First-principles data

Task: estimate the HSE06+D3 result for C24H15F6O8NS8 (P-1, #2).
Answer: crystal density 2.048 g/cm3, mean nearest-neighbour (NN) spacing 1.319 Å, lattice parameter a 7.450 Å, lattice constant b 9.579 Å, unit-cell parameter c 10.32 Å and average N-site bond length (6 nearest neighbors) 1.813 Å